Simulation summary

With RPBE//rev-vdW-DF2, we obtain for the elementary step CHCC* → CCC* + H* at the Co/Si-terminated (110) surface of CoSi$_{2}$ (remark: not checked against measurements) a reaction energy (each species adsorbed separately) of 0.93 eV. Calculations on the reaction cyclo[C(O)CCCHCHCH]* → CCCHCHCHCO* on Ir(100) with optB88-vdW//rev-vdW-DF2 (remark: not checked against measurements) yield a reaction energy (each species adsorbed separately) of -0.56 eV. Calculations on the ligand transfer F* + Si(CH3)3(NMe2) → NMe2* + SiF(CH3)3, which hands NMe2 to a top Sc atom (originally bonded to 5 F) on ScF$_{3}$(100) at its fivefold site (simulation cell with a 1.62 nm² cross-section parallel to the surface) with RPBE//r2SCAN+rVV10 (remark: not checked against measurements; the product has a lower form) yield a reaction energy (from the separated reactants to the separated products) of 0.93 eV and a desorption energy of the gaseous product of 0.18 eV. With RPBE//rev-vdW-DF2, we obtain for the reaction Si3H8* + F* → SiH3SiH2SiH2* + HF* on Mo/Si-terminated tetragonal MoSi2(110) (remark: not checked against measurements; an adsorbate has partly split; a bond is so stretched that an adsorbate may be little more than its pieces) a reaction energy (each species adsorbed separately) of 0.74 eV. Calculations on RuHCl₃* dissociation to RuCl₃* + H* on the RuAl(110) surface exposing both Al and Ru with optB88-vdW//rev-vdW-DF2 (remark: this method puts whole depositions too far uphill) yield a reaction energy (each species adsorbed separately) of 0.22 eV. With HSE06-D3(BJ)//r2SCAN+rVV10 with a CCSD(T) cluster correction, we obtain for the etch step (*O)3SiF + HCl(g) + NH3(g) → (*O)2SiClF + *OH + NH3(g) (HCl breaking the Si-O back bond, with NH3 as the proton's relay) on α-cristobalite SiO$_{2}$(101) at a single-silanol coverage of 4.9 groups/nm² (computational cell spanning 1.63 nm² in the surface plane) (remark: not checked against measurements) a reaction energy (from the separated reactants to the separated products) of 0.82 eV. Calculations on the etch step ClF3(g) → ClF2 (on 2 In) + F (on 1 P) (ClF3 breaking its Cl-F bond) on bare InP(110) (1.47 nm² cell) with ωB97M-V//r2SCAN+rVV10 (remark: not checked against measurements) yield a reaction energy (from the separated reactants to the product) of -5.05 eV. With HSE06-D3(BJ)//r2SCAN+rVV10, we obtain for the ligand transfer F* + Al(CH3)3 → CH3* + AlF(CH3)2, which hands CH3 to a top Mg atom (originally bonded to 5 F; already with 1 CH3 in place of as many F) on (110) MgF$_{2}$ (simulation cell with a 1.58 nm² cross-section parallel to the surface) (remark: not checked against measurements; a state may be metastable) a reaction energy (from the separated reactants to the separated products, in the surface's lowest form found) of 1.48 eV. With rev-vdW-DF2, we obtain for the loss of one H atom from adsorbed CH$_{3}$CH$_{2}$CH$_{3}$ to the Rh(100) surface, leaving CH$_{3}$CH$_{2}$CH$_{2}$* and H* (remark: not checked against measurements) a reaction energy (each species adsorbed separately) of -0.05 eV. Calculations on the reaction Hf(HN(CH3)2)(N(CH3)2)3(NH2)* → Hf(N(CH3)2)3(NH2)* + HN(CH3)2* on Hf/N-terminated HfN(100) with optB88-vdW//rev-vdW-DF2 (remark: this method puts whole depositions too far uphill) yield a reaction energy (each species adsorbed separately) of -0.72 eV. With r2SCAN on r2SCAN+rVV10 geometries, we obtain for the reaction Ca-O + H2 → Ca-H + H-O of one molecule with one Ca-O bond in a-CaMgSi$_{2}$O$_{6}$ (typical Ca–O bond of 2.36 Å, with 6 O around the attacked Ca and 1 Si, 1 Mg and 1 Ca on the leaving O, at angles of 104° and 129° to the bond) (remark: the same calculation in r2SCAN+rVV10 missed its lab check on reaction energies; a learned potential made the glass; other bonds change too; the search is unsure in glasses with a metal; the attacked bond doesn't fully break) a reaction energy (from the free gas and the empty glass, negative if favourable) of 2.41 eV. With rev-vdW-DF2 on r2SCAN+rVV10 geometries, we obtain for the reaction Nb-O + NH3 → Nb-NH2 + H-O of one molecule with one Nb-O bond in a-Nb$_{2}$O$_{5}$ (mean value for 3 representative bonds) (remark: the same calculation in r2SCAN+rVV10 missed its lab check on reaction energies; a learned potential made the glass; the search is unsure in glasses with a metal; at some sites the attacked bond doesn't fully break) a reaction energy (from the free gas and the empty glass, negative if favourable) of 0.41 eV. Calculations on the reaction Ni(tmeda)(C2H4)Cl* → Ni(tmeda)Cl* + C2H4* on Ni(111) (tmeda: tetramethylethylenediamine) with r2SCAN+rVV10//rev-vdW-DF2 (remark: this method puts whole depositions too far uphill) yield a reaction energy (each species adsorbed separately) of -0.65 eV. With r2SCAN+rVV10//rev-vdW-DF2, we obtain for surface reaction Al(CH₃)Cl₂* → AlCl₂* + CH₃* over Al-terminated D0_23-ZrAl₃(110) (remark: this method puts whole depositions too far uphill) a reaction energy (each species adsorbed separately) of 0.40 eV. Calculations on the reaction O-H* + O-Hf(OH)3* → (O)2Hf(OH)2* + H2O (condensation; following O-H* + HfCl4 → O-HfCl3* + HCl and then O-HfCl3* + H2O → O-HfCl2(OH)* + HCl and then O-HfCl2(OH)* + H2O → O-HfCl(OH)2* + HCl and then O-HfCl(OH)2* + H2O → O-Hf(OH)3* + HCl; the grafted Hf is bonded to one O and two OH of the surface) on hydroxyl-covered α-Al$_{2}$O$_{3}$(0001) surface bearing 15.3 bridging OH groups nm⁻² (cell cross-section 1.37 nm² parallel to the surface) with RPBE//r2SCAN+rVV10 (remark: not checked against measurements) yield a reaction energy (to the separated products, at the best site found) of 0.68 eV. With RPBE//r2SCAN+rVV10, we obtain for the etch step (*Ge)2GeI2 → the surface without it + GeI2(g) (GeI2 leaving; once the site has reacted with 1 HI) on Ge(100)-(2×1):H with one H per dimer atom (computational cell spanning 1.28 nm² in the surface plane) (remark: not checked against measurements) a reaction energy (to the adsorbed products, before desorption) of 0.69 eV. With RPBE//rev-vdW-DF2, we obtain for the loss of one H atom from adsorbed N$_{2}$H$_{4}$ to the Pt(111) surface, leaving NH$_{2}$NH* and H* (remark: not checked against measurements) a reaction energy (each species adsorbed separately) of 0.37 eV. Calculations on the etch step (*Si)2SnCl2 + Cl2(g) → (*Si)SnCl3 + *SiCl (Cl2 breaking the Sn-Si back bond; once the site has reacted with 1 Cl2; Sn in place of the reacting Si atom) on Si(100)-(2×1), with one Cl on each dimer atom (1.18 nm² cell) with rev-vdW-DF2//r2SCAN+rVV10 (remark: not checked against measurements; includes the strain of a crowded layer; other bonds change too) yield a reaction energy (from the separated reactants to the product) of -2.73 eV. With r2SCAN+rVV10//rev-vdW-DF2, we obtain for the reaction Zr(CH3)2Cp2* → Zr(CH2)(CH3)Cp2* + H* on Si-terminated ZrSi2(021) (axes c < a < b) (remark: this method puts whole depositions too far uphill) a reaction energy (each species adsorbed separately) of -0.93 eV. Calculations on SiH$_{3}$CH$_{3}$* → SiH$_{2}$CH$_{3}$* + H* over Si-terminated NiSi$_{2}$(111) in the presence of 1.7 PF$_{3}$ per nm² (1.15 nm² of surface per periodic cell) with rev-vdW-DF2 (remark: not checked against measurements; an adsorbed state may be short-lived) yield a reaction energy (each species adsorbed separately) of -0.81 eV. With ωB97M-V//r2SCAN+rVV10, we obtain for the reaction OH* → O* + H* (decomposition of an adsorbed fragment; the group's H moves to a surface N atom that is three or more bonds from its site, and its O atom bonds to a surface In atom that is two bonds from its site) at two bonded surface atoms (In-OH and N-H) on otherwise uncovered (11$\bar{2}$0) surface of InN (cell cross-section 1.40 nm² parallel to the surface) (remark: not checked against measurements; the reference surface relaxed to a lower form) a reaction energy of 0.65 eV. Calculations on the reaction O-H* + NbF5 → O-NbF4* + HF (first ligand exchange) on hydroxylated m-HfO$_{2}$($\bar{1}$11) with 2.3 terminal and 2.3 bridging OH per nm² (calculated in a cell of 1.31 square nanometers) with HSE06-D3(BJ)//r2SCAN+rVV10 (remark: not checked against measurements) yield a reaction energy (from the separated reactants to the separated products) of -2.39 eV, a reaction energy (from the separated reactants to the adsorbed products, before desorption) of -2.53 eV and a desorption energy of the gaseous product of 0.14 eV. Calculations on the reaction PH* → H* + P* on Al/Cu-terminated θ-CuAl2(101) with rev-vdW-DF2 (remark: not checked against measurements) yield a reaction energy (each species adsorbed separately) of -0.30 eV. Calculations on the reaction H* + H* → H2(g) (recombinative desorption) at two bonded surface atoms (In-H and As-H) on otherwise uncovered (110) surface of InAs (cell cross-section 1.57 nm² parallel to the surface) with r2SCAN+rVV10 (remark: not checked against measurements) yield a reaction energy (to the separated products) of -0.07 eV, a reaction energy (to the adsorbed products, before desorption) of -0.15 eV and a desorption energy of the gaseous product of 0.08 eV.